DFT results

| Formula | Symmetry | Theory | Elastic constant C44 [GPa] | Elastic constant C55 [GPa] | Elastic constant C66 [GPa] | Elastic constant C15 [GPa] | Elastic constant C25 [GPa] | Elastic constant C35 [GPa] |
|---|---|---|---|---|---|---|---|---|
| monoclinic ZrHfY2N4 | P2/m | r²SCAN | 170 | 168 | 158 | -15.1 | 15.2 | 0.1 |